compound; functional; remark; result; measured
tetragonal Ba2ZrO4 (001) covered by cubic TiN (100); r2SCAN+rVV10 with HSE06 band edges; this method failed a lab check: a barrier's change between two metals on one substrate; "barrier height ΦBn 0.240 eV; barrier height ΦBp 4.37 eV"; -
Mo on GaP(001); r2SCAN with HSE06 band edges; "this method failed a lab check: a barrier's change between two contacts on one III–V crystal; this method failed a lab check: a barrier's change between two nitrides or other such compounds on Si or Ge"; "barrier height ΦBn 1.22 eV; barrier height ΦBp 1.01 eV"; "Mo on GaP: Schottky barrier for electrons 1.13 eV (300 K, n-type; average where reported values spread)"
α-GaGeTe (0001) covered by orthorhombic CuTe (001); r2SCAN+rVV10 with HSE06 band edges; this method failed a lab check: a barrier's change between two metals on one substrate; "barrier height ΦBn 0.909 eV; barrier height ΦBp -0.105 eV"; -
Pt(001) on ZrO2(001) (baddeleyite structure); r2SCAN+rVV10 with HSE06 band edges; -; barrier height ΦBn 1.94 eV; -
fluorite CaF2 (111) covered by tetragonal Nb5Se4 (110), coincidence cell 2; r2SCAN+rVV10 with HSE06 band edges; this method failed a lab check: a barrier's change between two metals on one substrate; "barrier height ΦBn 2.69 eV; barrier height ΦBp 6.80 eV"; -
Fd-3m LiGa(110) on F-43m CdSe(110); r2SCAN+rVV10 with HSE06 band edges; this method failed a lab check: a barrier's change between two metals on one substrate; "barrier height ΦBn -0.815 eV; barrier height ΦBp 2.21 eV"; -
c-BN (110) covered by cubic YH2 (111); r2SCAN+rVV10 with HSE06 band edges; this method failed a lab check: a barrier's change between two metals on one substrate; "barrier height ΦBn 2.45 eV; barrier height ΦBp 3.34 eV"; -
Ho on GaSb(110); r2SCAN with HSE06 band edges; "this method failed a lab check: a barrier's change between two contacts on one III–V crystal; this method failed a lab check: a barrier's change between two nitrides or other such compounds on Si or Ge; 4f levels left out"; "barrier height ΦBn 0.265 eV; barrier height ΦBp 0.272 eV"; -
Cu on AlGaSb2(110); r2SCAN with HSE06 band edges; "this method failed a lab check: a barrier's change between two contacts on one III–V crystal; this method failed a lab check: a barrier's change between two nitrides or other such compounds on Si or Ge"; "barrier height ΦBn 0.409 eV; barrier height ΦBp 0.439 eV"; -
P63/mmc Ti3AlC2(0001) on Pnma YAlO3(001), fit 2; r2SCAN+rVV10 with HSE06 band edges; this method failed a lab check: a barrier's change between two metals on one substrate; "barrier height ΦBn 2.40 eV; barrier height ΦBp 4.95 eV"; -
hexagonal LaSeF (0001) covered by hexagonal La (0001); r2SCAN+rVV10 with HSE06 band edges; this method failed a lab check: a barrier's change between two metals on one substrate; "barrier height ΦBn -0.139 eV; barrier height ΦBp 2.59 eV"; -
hexagonal CdSe (11-20) covered by fcc Ag (111), coincidence cell 3; r2SCAN+rVV10 with HSE06 band edges; this method failed a lab check: a barrier's change between two metals on one substrate; "barrier height ΦBn 0.180 eV; barrier height ΦBp 1.28 eV"; Ag on CdSe: Schottky barrier for electrons 0.43 eV (300 K, n-type)